Calculated properties

Within DFT (PBEsol), a neutral Fe-on-Nb antisite (12-fold site) in Nb5Fe4Si4 [I4/m] (26-atom cell) is found to have a near-Fermi-level density of states (DOS, window half-width ≈ 0.4 eV) of 0.752 states/eV per atom, a spin polarization ratio near the Fermi energy of 1.95 %, a net spin magnetization integrated over the cell of 1.419 μB and a maximum spin magnetic moment on a single atom of 2.041 μB.
Within optB86b-vdW, Mn on the Cu site in hexagonal Ti4CuGaN2 [P-6m2] (1/4 substitution) is found to have a near-Fermi-level density of states (DOS, window half-width ≈ 0.4 eV) of 0.617 states/eV per atom, a spin polarization ratio near the Fermi energy of -4.37 %, a net spin magnetization integrated over the cell of 2.853 μB and a maximum spin magnetic moment on a single atom of 3.027 μB.
Within HSE06 hybrid DFT, the (001) tetragonal ordered Ta0.8Nb0.2 surface [I4/m] (film thickness 6.6 Å) (remark: doubtful: it includes the strain energy of another functional's geometry) is found to have an E_surf of 2.84 J/m².
Within MVS, Fe substituting for Mg (4-fold site) in Mg3BN3 [P63/mmc] (1 in 18) is found to have a net spin magnetization integrated over the cell of 4.062 μB and a maximum spin magnetic moment on a single atom of 3.496 μB.
the (001) monoclinic Zn2WO4 surface [C2/c] (film thickness 10.8 Å) was studied in PET-MAD-S 1.6 (machine-learned potential) (remark: doubtful: the cells may differ in a second way, such as a distortion that only some of them made, so their differences needn't come from the stated change), where its E_surf equals 0.81 J/m².
Within PET-MAD-S 1.6+D3(BJ) (machine-learned potential), the (10-11) hexagonal WN2 surface [P6422] (film thickness 11.9 Å) is found to have an E_surf of 1.60 J/m².
Within DFT (PBEsol), hexagonal EuHg3 [P63/mmc] (remark: not the ground state) is found to have a compression modulus of 51 GPa.
P on the N site (site 6 of 6) in trigonal HfZr4NbN6 [P3m1] (1/18 substitution) was studied in MACE-MPA-0 (machine-learned potential), where its substitution energy E_sub equals 1.22 eV.